Simulation summary

Compound	System	Theory	Shortest bond from adsorbate Rh to surface Rh [Å]	Smallest bond length between C of the adsorbate and Rh of the surface [Å]	d_max(Rh-C) within the adsorbate [Å]	Longest C-C bond length in the adsorbate [Å]	Length of the C–O bond in the adsorbed state [Å]
RhCp(CO)2 adsorbed on Rh(111) precovered with 1.9 (Cp) per nm²	1.57 nm² cell	rev-vdW-DF2	2.68	1.92	2.35	1.44	1.19